When P substituting for S in demicheleite-(Cl) (BiSCl) [Pnma] (1 in 8) is calculated with r²SCAN+D3(BJ), the net spin magnetic moment per cell is 0.960 Bohr magnetons and the largest on-site spin moment is 0.175 Bohr magnetons. When Zn substituting for P in a sheet of P (1 in 32) is calculated with r2SCAN, the net spin magnetic moment per cell is 1 Bohr magnetons and the largest on-site spin moment is 0.093 Bohr magnetons. When the S(Bi)⁰ defect in NaBiS₂ (sodium bismuth sulfide) [R-3m, rhombohedral] (cell size N_atoms = 28) is calculated with r2SCAN, the net spin magnetic moment per cell is 1 Bohr magnetons and the largest on-site spin moment is 0.299 Bohr magnetons. We ran PBE on the Sb(Cd) defect in zinc-blende cadmium telluride (1 of 16 replaced) (remark: doubtful) and found that its net spin magnetic moment per cell is 0.926 Bohr magnetons. When P substituting for Se (site 5 of 5) in CdZn4Se5 [Cm] (1 in 15) is calculated with optB88-vdW (remark: doubtful: the moment doesn't fit the electron count, so bands are partly filled on this k-mesh), the net spin magnetic moment per cell is 0.556 Bohr magnetons and the largest on-site spin moment is 0.196 Bohr magnetons. When the W(Mg)⁰ defect in double perovskite strontium magnesium tungstate [I4/m, tetragonal] (cell size N_atoms = 40) is calculated with r²SCAN+D3(BJ)-ATM (remark: doubtful), the net spin magnetic moment per cell is 2 Bohr magnetons and the largest on-site spin moment is 0.669 Bohr magnetons. We ran HSE06 on the Bi(W) defect (next to 6 S) in ordered WS₁.₅Se₀.₅ [P3m1, trigonal] (1 of 8 replaced) (remark: doubtful) and found that its net spin magnetic moment per cell is 0.500 Bohr magnetons and its largest on-site spin moment is 0.117 Bohr magnetons. When the Te(I) defect in TlI (thallous iodide) [Cmcm, orthorhombic] (1 of 12 replaced) is calculated with rVV10 (remark: doubtful), the net spin magnetic moment per cell is 0.250 Bohr magnetons and the largest on-site spin moment is 0.085 Bohr magnetons. When a neutral Ga vacancy (site 1 of 8) in Ga8Se7S [P1] (32-atom cell) is calculated with PBE+D3(BJ) (remark: doubtful), the net spin magnetic moment per cell is 0.320 Bohr magnetons and the largest on-site spin moment is 0.049 Bohr magnetons. We ran PBEsol on the In(Co) defect in CoF₂ (cobalt difluoride) [P4₂/mnm, tetragonal] (doped at 1 in 8, biaxially strained by -1.6% in the (001) plane) and found that its net spin magnetic moment per cell is 20 Bohr magnetons and its largest on-site spin moment is 2.465 Bohr magnetons. We ran PBEsol on the Pᵢ⁰ defect in ordered AlP₀.₅As₀.₅ [R3m, rhombohedral] (+1.2% equibiaxial strain in (0001) ∥ cubic {111}, supercell size: 28 atoms) and found that its net spin magnetic moment per cell is 0.999 Bohr magnetons and its largest on-site spin moment is 0.120 Bohr magnetons. We ran LDA on the Ga(Pb) defect in PbSi₂N₄ [I-42d, tetragonal] (1 of 4 replaced) (remark: doubtful: the moment doesn't fit the electron count, so bands are partly filled on this k-mesh) and found that its net spin magnetic moment per cell is 0.857 Bohr magnetons and its largest on-site spin moment is 0.057 Bohr magnetons. We ran PBEsol on the V(Si)⁰ defect (site 1 of 11) in GeSi₁₁ [Cm, monoclinic] (cell size N_atoms = 36) (remark: doubtful) and found that its net spin magnetic moment per cell is 0.001 Bohr magnetons. When the V(Li)⁰ defect (site 5 of 6) in Li₆GeMoO₈ [P2, monoclinic] (cell size N_atoms = 32) is calculated with LDA, the net spin magnetic moment per cell is 1 Bohr magnetons and the largest on-site spin moment is 0.161 Bohr magnetons. We ran r2SCAN on the Au(Pd) defect in Mg₂Pd₃O₈ (magnesium palladium oxide) [P6₃mc, hexagonal] (1 of 6 replaced) (remark: doubtful) and found that its net spin magnetic moment per cell is 1 Bohr magnetons and its largest on-site spin moment is 0.363 Bohr magnetons. When Zn substituting for Al in beta-AlGaO3 [C2/m] (25% Zn) is calculated with r²SCAN+D4, the net spin magnetic moment per cell is 1 Bohr magnetons and the largest on-site spin moment is 0.196 Bohr magnetons.